Simulation summary

1. Mg4Au3Al [R-3m]: r²SCAN+D3(BJ) DOS near EF (about ±0.2 eV) 0.255 states/eV per atom
2. YPd₂Mg₃ [P6/mmm]: HSE06 hybrid DFT DOS near EF (about ±0.2 eV) 0.518 states/eV per atom